Calculated properties

r2SCAN predicts that Pd3S (Cmcm, #63) (+1% biaxial strain in the (010) plane) has a longest Pd bond length in the first coordination shell of 2.412 Å and an ε_⊥ (normal to the (010) plane) of -0.928 %.